HISS predicts that a Ga vacancy near the interface between HfO2 and GaAs(110) (in GaAs, 7.1 Å off interface 2, lower face (110) of GaAs against HfO2, bonded to 4 As) (remark: one site in one model; a metastable level in HSE06; the same calculation in HSE06 missed its lab check) has an energy of the -1/-2 transition level relative to the valence-band edge of GaAs of 0.58 eV.

HISS gives a missing O atom with added H near the Al2O3-on-As-terminated-GaAs(001) interface (a-Al2O3 region, 1.8 Å from interface 1 (top face of As-terminated GaAs(001) facing Al2O3)) (remark: one site in one model; a metastable level in HSE06; the glass itself may hold the carrier; its depth differs with its charge; the same calculation in HSE06 missed its lab check) an energy of the +1/0 transition level relative to the valence-band edge of GaAs of 1.14 eV.

DFT (r2SCAN) gives an H interstitial near the interface of fully strained In0.5Ga0.5P on GaAs(001) (GaAs side of interface 1 at 7.1 Å, 1 As + 1 Ga bonded (q = +1) and 1 Ga bonded (q = -1)) (remark: one site in one model; a metastable level in HSE06; the same calculation in HSE06 missed its lab check) an energy of the 0/-1 transition level relative to the valence-band edge of GaAs of 0.23 eV.

DFT (r2SCAN) predicts that an H interstitial near the interface of fully strained Al0.25Ga0.75As on GaAs(001) (GaAs side of interface 2 at 7.0 Å, 1 As + 1 Ga bonded (q = +1) and 1 Ga bonded (q = -1)) (remark: one site in one model; one charge is only metastable; the same calculation in HSE06 missed its lab check) has an energy of the +1/0 transition level relative to the valence-band edge of GaAs of 0.96 eV.